Calculated properties

Q: What does scalar-relativistic LDA give for a pair of neutral P and Hf atoms in vacuum (pair energy minus the sum of the isolated-atom energies, lowest state found) (remark: not checked against measurements; lacks spin-orbit coupling, which matters here)?
A: The two-body interaction energy at 1.5 Å separation is 9.423 eV, the two-body interaction energy at 1.6 Å separation is 4.044 eV, the two-body interaction energy at 1.8 Å separation is -2.326 eV and the two-body interaction energy at 2 Å separation is -4.838 eV.

Task: estimate the scalar-relativistic PBE0 result for a pair of neutral Be and Fe atoms in vacuum (pair energy minus the sum of the isolated-atom energies, lowest state found) (remark: not checked against measurements).
Answer: two-body interaction energy at 0.8 Å separation 44.86 eV, two-body interaction energy at 0.9 Å separation 26.55 eV, two-body interaction energy at 1 Å separation 16.34 eV, two-body interaction energy at 1.1 Å separation 10.51 eV, two-body interaction energy at 1.2 Å separation 6.610 eV and two-body interaction energy at 1.3 Å separation 4.062 eV